Computed values

Formula & Symmetry & Case & Theory & Remark & Result \\
\hline
VSn3S4Te4 & P3m1 & P substituting for S (site 4 of 4), 1 in 12 & HSE06+D3(BJ) & doubtful & substitution energy 1.78 eV \\
HfPtAl & P-62m & Ag substituting for Pt (next to 3 Al and 6 Hf), 1 in 9 & DFT-PBEsol & - & lattice constant a 7.055 Å; lattice constant c 3.609 Å; mean distance from the doped site to its 9 nearest neighbours 2.810 Å; change in volume per atom 0.613 % \\
karrooite (MgTi2O5) & Cmcm & Cd substituting for Ti, 1 in 12 & hybrid DFT (HSE06) & - & lattice constant a 3.741 Å; lattice constant b 9.767 Å; lattice constant c 10.08 Å; mean distance from the doped site to its 6 nearest neighbours 2.180 Å; change in volume per atom 2.145 % \\
Pt7MnSr2P3 & F222, No. 22 & substitutional Sb on the P site (Sb_P) (4-fold site), 1-in-6 replacement & r2SCAN+rVV10 & - & density of states within about 0.4 eV of the Fermi level 0.390 states/eV per atom; spin polarisation near the Fermi level 8.62 %; net spin moment of the cell 9.645 μB; largest spin moment on one atom 4.369 μB \\